Calculations on NbNaRb2S4 (P-1) with r2SCAN+rVV10 yield an elastic constant (C11) of 37.7 GPa, an elastic constant (C12) of 9.0 GPa, an elastic constant (C13) of 11.5 GPa, an elastic constant (C22) of 37.3 GPa, an elastic constant (C23) of 13.3 GPa and an elastic constant (C33) of 45.8 GPa.

With r2SCAN+rVV10, we obtain for Ca6TeSe5 (C2/m) an elastic constant (C44) of 42.0 GPa, an elastic constant (C55) of 42.3 GPa, an elastic constant (C66) of 34.8 GPa, an elastic constant (C15) of -10.1 GPa, an elastic constant (C25) of 10.0 GPa and an elastic constant (C35) of -0.1 GPa.

With r2SCAN+rVV10, we obtain for Ga2SnBi (P21/m) (remark: elastically unstable) an elastic constant (C44) of -1.9 GPa, an elastic constant (C55) of 15.7 GPa, an elastic constant (C66) of 10.0 GPa, an elastic constant (C15) of -3.1 GPa, an elastic constant (C25) of -5.5 GPa and an elastic constant (C35) of 1.2 GPa.

Calculations on Nb2HfSb (Cmcm) with DFT-r2SCAN yield an elastic constant (C11) of 188 GPa, an elastic constant (C12) of 137 GPa, an elastic constant (C13) of 135 GPa, an elastic constant (C22) of 241 GPa, an elastic constant (C23) of 102 GPa and an elastic constant (C33) of 201 GPa.

Calculations on Ti3NiIr2Zn2Al (Amm2) with DFT-r2SCAN yield an elastic constant (C44) of 67.2 GPa, an elastic constant (C55) of 69.8 GPa and an elastic constant (C66) of 74.1 GPa.

Calculations on Co7Hf4Ge6 (Im-3m) with DFT-r2SCAN yield an elastic constant (C11) of 304 GPa, an elastic constant (C12) of 110 GPa and an elastic constant (C44) of 121 GPa.

With DFT-r2SCAN, we obtain for In4RhNiSr2 (Amm2) an elastic constant (C44) of 29.0 GPa, an elastic constant (C55) of 29.2 GPa and an elastic constant (C66) of 52.4 GPa.

With r2SCAN+rVV10, we obtain for Nb2SnTe4 (P21/c) an elastic constant (C46) of 2.0 GPa.